DFT (PBEsol) gives a neutral Ta-on-Mo antisite in Ta3Mo (P-1) (32-atom cell, Ta-rich) a formation energy of -0.02 eV.
PET-OMat-S (machine-learned potential) gives a neutral Al-on-Fe antisite (next to 6 Fe) in Nb3Fe7CoAl (P3m1) (36-atom cell, from the pure elements) (remark: not the ground state) a formation energy of -0.79 eV.